Simulation summary

ZnPdPtZr [Imm2] by PET-OMat-S (machine-learned potential) (remark: without LO-TO splitting) => maximum zone-center phonon frequency (no LO-TO splitting) 177 cm^-1
YInCO [R-3m] by PBEsol (remark: without LO-TO splitting) => maximum zone-center phonon frequency (no LO-TO splitting) 576 cm^-1